{"compound": "Mo", "space_group": "Im3̄m", "system": "step along [1-10] on the (110) surface, no reconstruction, monolayer-high", "method": "LDA on rescaled PBEsol geometries", "remark": "not checked against measurements; not resolved from the numerical error", "step-step interaction coefficient A (energy per unit length A/w², terrace width w) [meV Å]": -288}